DFT results

## pristine W(110), reaction SiMe3Cl → SiC3H9* + Cl* (SiMe3Cl = chlorotrimethylsilane), surface cell area 1.13 nm²
rev-vdW-DF2//r2SCAN+rVV10 results
remark: not checked against measurements
reaction energy to the adsorbed products relative to the separated reactants (annealed surface): -2.15 eV

## 2D GeS (monolayer, SnS prototype), strained by +4% along armchair and clamped along zigzag, atoms relaxed from a polar structure
PBEsol with spin-orbit coupling results
remark: not checked against measurements
theoretical bandgap: 1.43 eV

## Pca2₁ HfO$_{2}$ with Zr on 50% of cation sites, the dopants filling neighbouring cation planes one after another along b, polarization flipped uniformly in a stress-free Hf$_{16}$Zr$_{16}$O$_{64}$ cell, Pbcm route with oxygen moving to the other side of the cation planes
DFT (PBEsol) results
remark: not checked against measurements
polarisation switching barrier: 153.4 meV per formula unit
energy of the switched state relative to the initial state, with the dopant sites unchanged: 0.0 meV per formula unit
ferroelectric polarization P$_{s}$ along c, half of the total reversal 2P_s: 67.1 μC cm⁻²

## polar-oriented GaN with SiO$_{2}$ overlayers, Ga atom (bonded to 3 O at 1.81 to 1.90 Å and 1 N at 2.03 Å; 5.4 Å from the defect's centre; 1.2 Å into the amorphous SiO2 from the interface at the N face (000-1) of GaN) at interstitial H (charge +1; 2.4 Å into the amorphous SiO2 from the interface at the N face (000-1) of GaN) in a stack
PBEsol ΔSCF on HSE06 geometries results
remark: atoms' shifts narrowly missed their lab check; one small model of the interface
Ga 2p BE shift vs. the same atom without the defect: 0.39 eV
initial-state Ga 2p binding energy shift relative to the same atom in the defect-free structure: 0.41 eV
final-state relaxation contribution to the Ga 2p BE shift vs. the same atom with no defect: -0.02 eV